[DFT-HSE06] CsCuC2 (P4_2/mmc), N_{C}, 1-in-16 replacement: computed largest spacing between adjacent energy levels near the Fermi level = 2.471 eV, computed HOMO-LUMO gap = 0.000 eV
[DSH] K6Pt3Ge2C16N18 (P1), closely spaced dopants: computed largest spacing between adjacent energy levels near the Fermi level = 6.175 eV, computed HOMO-LUMO gap = 6.175 eV